DFT results

Calculations on substitutional Sr on the La site (Sr_{La}) (13-fold site) in Mg3La4Y (P4/mmm) (on 1 of 16 sublattice sites) with HSE12s yield a density of states within about 0.4 eV of the Fermi level of 1.033 states/eV per atom.
With r²SCAN, we obtain for the (001) surface of ZrNiSi2 (Cmcm) (13.4 Å film) a mean distance to the nearest neighbour of 2.373 Å, a distance between the film's outermost nuclei of 11.80 Å and a shortest distance between two atoms of 2.166 Å.